Simulation summary

tetragonal Al2PdZr2 in #127, (100)-oriented surface, d_slab = 9.7 Å | r²SCAN | DOS near E_F (about ±0.2 eV): 0.603 states/eV per atom
orthorhombic Ga3InPdSr in #63 | GGA-PBEsol | compression modulus: 62 GPa
CaBi2O4 in Fdd2, (010) surface, 14.9 Å film | HISS+SOC | IP: 5.50 eV
trigonal Al2In2N3P in #156, (11-20)-oriented surface, d_slab = 8.5 Å | r2SCAN+SOC (remark: doubtful: it includes the strain energy of another functional's geometry) | surface energy γ: 0.38 J m-2